compound, case, method, remark, quadrupole coupling C_Q of ¹⁷O [MHz], field-gradient asymmetry η
amorphous InGaZnO4 of low density (5.24 g/cm³), "O atom (bonded to 1 In and 2 Ga; 3.10 Å from the defect) at an O vacancy (charge 0; the missing O was bonded to 2 Ga and 1 Zn; nearest metals Ga at 1.5 Å, Ga at 1.6 Å, Zn at 1.9 Å, Zn at 3.1 Å and Ga at 3.7 Å)", r2SCAN meta-GGA, such values missed their lab check; a learned potential made the glass, 5.92, 0.40